Crystal; Symmetry; Theory; High-frequency dielectric constant; observed
zincblende zinc monosulfide; #216; HSE06+D3; 5.15; electronic permittivity 5.2 (sphalerite)